Within r2SCAN, Ti$_6$Sn$_2$Si in P$\bar{6}$2m is found to have a formation energy per atom of -0.51 eV atom⁻¹.
LiAu$_3$Cd in C2/c was studied in r2SCAN, where its formation energy per atom equals -0.34 eV atom⁻¹.
I-Cu$_2$WS$_4$ in I$\bar{4}$2m was studied in r²SCAN+rVV10, where its formation energy per atom equals -0.52 eV atom⁻¹.
Cd$_2$AsI in Pna2$_1$ was studied in r2SCAN, where its formation energy per atom equals -0.40 eV atom⁻¹.
tetragonal Hg₄S₂SeTe in I4̄2m was studied in r²SCAN+rVV10, where its formation energy per atom equals -0.18 eV atom⁻¹.
Within r2SCAN, Tm$_2$Ni$_2$Sn in P4/mbm is found to have a formation energy per atom of -0.62 eV atom⁻¹.
NiTi$_6$N$_4$ in Cmcm was studied in r2SCAN, where its formation energy per atom equals -1.57 eV atom⁻¹.
rock-salt MgS in Fm-3m was studied in HSE06, where its formation energy per atom equals -1.59 eV atom⁻¹. Experimentally, it has a formation enthalpy of -347 kJ/mol (298 K).
Within r2SCAN, VNi$_2$P$_3$ in Pnma is found to have a formation energy per atom of -0.54 eV atom⁻¹.
Within HSEsol, Mg3CdS4 in R-3m is found to have a formation energy per atom of -1.38 eV atom⁻¹.
AgAsSe in Pnma was studied in r²SCAN+rVV10, where its formation energy per atom equals -0.06 eV atom⁻¹.
Within r2SCAN, HoWB$_4$ in Pbam is found to have a formation energy per atom of -0.66 eV atom⁻¹.